Calculated properties

compound & case & functional & remark & elastic constant C44 [GPa] & elastic constant C55 [GPa] & elastic constant C66 [GPa] \\
\hline
polar orthorhombic (Pca21) ZrO2 with Ba on 3.12% of the cation sites and W on 3.12% of the cation sites & stress-free, one quasi-random Zr30BaWO64 cell, single domain, axis 1 the long one and 3 along the polarization as counted from fluorite & GGA-PBEsol & not checked against measurements & 76 & 74 & 108 \\
HfO$_{2}$ (polar orthorhombic, No. 29) doped with Mg and Nb on 3.12% and 6.25% of the cation sites respectively & no applied stress, random alloy modelled by one Hf$_{29}$Nb$_{2}$MgO$_{64}$ SQS, single-domain, axis convention: 1 the longest axis, 3 parallel to P on the fluorite-referenced branch & r²SCAN+rVV10 & not checked against measurements & 95 & 95 & 136 \\